SCAN predicts that ordered ScCuGe0.5Sn0.5 (P3m1, no. 156) has a formation energy per atom of -0.70 eV/atom.